Calculated properties

Calculations on TaPbPCl [P3m1] with PBE+D3(BJ) yield a formation energy of -0.59 eV per atom.

With PBEsol, we obtain for orthorhombic HfO6PbSrTi [Pmmm] a density of 7.902 g/cm³, a mean distance to the nearest neighbour of 2.143 Å, a lattice constant a of 4.044 Å, a lattice constant b of 5.648 Å, a lattice constant c of 5.678 Å and a mean distance from Sr to its 12 nearest neighbours of 2.829 Å.

With optB88-vdW, we obtain for As substituting for C (site 1 of 4) in SnSi3C4 [P3m1] (under -1.5% of biaxial strain in the (0001) plane (on the ordered crystal's own axes), 1 in 16) (remark: doubtful: it includes the strain energy of another functional's geometry) a substitution energy of 4.04 eV.

With r2SCAN+rVV10, we obtain for a Ge substitutional on Ga in rhombohedral IGZO [R3m] (1 in 4) a calculated widest gap near the Fermi level of 1.552 eV and a calculated gap between filled and empty levels of 0.000 eV. In the lab, undoped InGaZnO4 (R-3m) shows a band gap of 3.5 eV (single crystal).

Calculations on the (11-20) surface of MgZnSe2 [R3m] (8.1 Å film) with RPBE yield a surface energy of 0.32 J/m².

Calculations on a neutral Sr vacancy (site 2 of 2) in Sr3ZrTi2O9 [P-3m1] (30-atom cell) with LDA yield a mean outward shift of the defect site's first shell of neighbours of 0.054 Å and a largest shift of a host atom of 0.115 Å.

With PBEsol, we obtain for a neutral Fe vacancy (next to 4 Fe and 4 Mn) in tetragonal Fe3Mn [P4/mmm] (32-atom cell, Fe-rich) a formation energy of 2.36 eV.

Calculations on a (111) film of TiPt3 (about 9 Å thick, with Ni for the outermost Pt) with PBE yield a density of states within about 0.2 eV of the Fermi level of 0.613 states/eV per atom.

With PBEsol, we obtain for a neutral Sb-on-Sc antisite in half-Heusler NiSbSc (48-atom cell, from the pure elements) a formation energy of 3.22 eV.

Calculations on Zr substituting for Ti (site 1 of 2) in Ti2Ni2AlSb [R3m] (1 in 8) with PBEsol yield a lattice constant a of 4.085 Å, a lattice constant c of 20.19 Å, a mean distance from the doped site to its 10 nearest neighbours of 2.774 Å and a change in volume per atom of 1.576 %.

Calculations on the (11-20) facet of rhombohedral Al3AsInSb3 [R3m] (13.0 Å film) with PBEsol yield an electron affinity of 4.39 eV.

With optB88-vdW, we obtain for a thin (001)-oriented layer of cobalt monophosphide (about 11 Å thick, with B for the outermost P) a density of states within about 0.2 eV of the Fermi level of 0.535 states/eV per atom.

Calculations on a neutral Ag-on-S antisite (next to 1 Ag and 3 Al) in cubic AgAl5S8 [F-43m] (28-atom cell, from the pure elements) with vdW-DF-cx (remark: doubtful: it includes the strain energy of another functional's geometry) yield a formation energy of 4.38 eV.

With PBE, we obtain for the (10-10) surface of wurtzite ZnO [P63mc] (8.5 Å film) a mean distance to the nearest neighbour of 1.925 Å, a distance between the film's outermost nuclei of 6.633 Å and a shortest distance between two atoms of 1.867 Å.

With SevenNet-l3i5 (machine-learned potential), we obtain for a neutral O vacancy (site 4 of 10) in monoclinic AlLu4NbO10 [Cc] (32-atom cell, from the pure elements) a formation energy of 6.15 eV.

With MACE-MPA-0+D3(BJ) (machine-learned potential), we obtain for BaSrZrSnO6 [Pmmm] a highest zone-centre vibration of the computed cell of 741.4 cm⁻¹.

With BLYP, we obtain for the (11-20) facet of rhombohedral Pb4S2SeTe [R3m] (6.6 Å film) a calculated band gap of 0.75 eV.

Calculations on a neutral Fe vacancy in BaFe2Al9 [P6/mmm] (24-atom cell, from the pure elements) with PBEsol yield a formation energy of 1.56 eV.

Calculations on WMo2 [P-3m1] (under +1.2% of biaxial strain in the (0001) plane ({111} on the underlying cubic axes)) with vdW-DF-cx yield a density of states within about 0.4 eV of the Fermi level of 0.610 states/eV per atom.

With LDA, we obtain for monoclinic BiSbSeTe2 [C2/m] (remark: doubtful: it includes the strain energy of another functional's geometry) a formation energy of -0.23 eV per atom.

Calculations on an O substitutional on N (site 5 of 8) in trigonal Mo5N8W3 [P3m1] (12.5% O) with PBE yield a density of states within about 0.4 eV of the Fermi level of 0.474 states/eV per atom.

Calculations on trigonal Ge2PbSi [P3m1] with LDA yield a density of states at the Fermi level of 0.149 states/eV per atom.

Calculations on the (010) facet of monoclinic hafnium oxide (5.2 Å film) with PBE (remark: doubtful: the cell's symmetry or starting geometry may have kept it from a lower structure) yield an electron affinity of 1.92 eV. Experiment gives HfO2 (phase not stated) an electron affinity of 2.5 eV.

With PBEsol, we obtain for LiMoC2 [R-3m] a calculated band gap of 0.00 eV.

With rev-vdW-DF2, we obtain for a Zn substitutional on Au (next to 4 Au, 4 Mo and 4 Pt) in tetragonal Au3Mo2Pt3 [P4mm] (16.7% Zn) a density of states within about 0.4 eV of the Fermi level of 1.446 states/eV per atom.

Calculations on a neutral O vacancy (next to 2 Ga and 1 Sc) in monoclinic Ga3O6Sc [Cm] (30-atom cell) with HSE06 yield a calculated widest gap near the Fermi level of 2.624 eV and a calculated gap between filled and empty levels of 2.624 eV.

Calculations on a thin (111)-oriented layer of tungsten (about 7 Å thick, with Ta for the outermost W) with revPBE yield a work function of 3.49 eV.

Calculations on a Ga substitutional on In in orthorhombic Au3In [Pmmn] (25% Ga) with r2SCAN (remark: doubtful) yield a density of states within about 0.4 eV of the Fermi level of 0.309 states/eV per atom.

With GFN1-xTB (tight binding), we obtain for Si3SnGe2 [Cm] a bulk modulus of 75 GPa.

Calculations on tetragonal germanium arsenide with PBE yield a volume of 21.0 Å³ per atom.

Calculations on rhombohedral AlGa2InO6 [R3] with PBE+D3 yield a calculated band gap of 2.91 eV.

Calculations on an I substitutional on Se in rhombohedral manganese selenide [R-3m] (1 in 14) with PBEsol (remark: doubtful) yield a net spin moment of the cell of 0.001 μB and a largest spin moment on one atom of 3.944 μB.